Simulation summary

- NiO2 in P6_3mc: r2SCAN+U+rVV10 formation energy -0.7 eV per atom
- AlN, Fe_i: r2SCAN with HSE06 band edges transition level above valence band (+3/+2) 0.47 eV, transition level below conduction band (+3/+2) 5.13 eV, transition level above valence band (+2/+1) 2.42 eV, transition level below conduction band (+2/+1) 3.17 eV, transition level above valence band (+1/0) 3.81 eV, transition level below conduction band (+1/0) 1.79 eV
- CdZn3Te4 in P-43m, (110) surface, ending in CdZnTe2 over Te, from the bulk band edges: r2SCAN+rVV10 ionization energy 5.4 eV
- BaGa2As2 in P2_1/c, Ge_As, 4e site (0.24, 0.68, 0.05): r2SCAN+rVV10 with HSE06 band edges unpaired electrons (charge 0) 1, unpaired electrons (charge -1) 0.00
- WGe2 in I4/mmm, dilute B solute on Ge's site: r²SCAN (remark: with a chemical potential of 0.0 eV for the replaced atom) heat of solution from its element 1.12 eV
- CuGa3P2Se2 in P-4m2, neutral Cu vacancy, Cu-rich: r²SCAN unrelaxed formation energy 0.38 eV
- KTlO2(21-34) surface in R-3m, KTlO2 termination above KTlO2, from the bulk band edges: HSE ionization energy 5.3 eV
- monoclinic ZrO2 in P2_1/c, Ti_i: HSE zero phonon line (electron capture at charge +4) 2.83 eV, relaxation energy (electron capture at charge +4) 1.20 eV, mean phonon energy (electron capture at charge +4) 72 meV, lower bound on the Huang Rhys factor (electron capture at charge +4) 16.7, classical barrier to nonradiative capture (electron capture at charge +4) 0.55 eV, emission peak if radiative (electron capture at charge +4) 1.63 eV
- hexagonal elpasolite Cs2NaAlF6(0001) surface, a half layer of Na termination above CsF3, from the bulk band edges: r²SCAN electron affinity -2.3 eV
- GaN, nearest-neighbor Fe_Ga–Zn_Ga pair: HSE binding energy (positive if they attract) (Fermi level at the valence band's top) 0.36 eV, binding energy (positive if they attract) (Fermi level at mid-gap) 0.04 eV, binding energy (positive if they attract) (Fermi level at the conduction band's bottom) -0.41 eV, binding energy (positive if they attract) (between neutral defects) 0.36 eV
- MgZn7O8 in P3m1, O_i: r2SCAN with HSE06 band edges (remark: further charges may be stable) emission width at 300 K (electron capture at charge +1) 0.39 eV
- Ca3Au2Ga4(1 0 0) surface in C2/m, Ga termination above Ga: r²SCAN work function 3.6 eV
- wolframite-type InVO4(0 1 0) surface, 2 O termination above V: r²SCAN outer atoms move out from slab middle (O) 0.08 Å
- Zn2SnGeN4 in Pmn21, (010) surface, ending in Zn2N2 over SnGeN: r²SCAN tensile surface stress averaged over directions -0.6 N/m
- HfSiO4 in I4_1/amd, nearest-neighbor F_O–Y_Hf pair: PBE0 (remark: the host may rearrange around F_O–Y_Hf(-2); the host may rearrange around F_O(-1)) binding energy (positive if they attract) (F_O(-1) + Y_Hf(-1) → F_O–Y_Hf(-2)) -0.11 eV
- In7S10 in R32: r2SCAN+rVV10 formation energy -0.7 eV per atom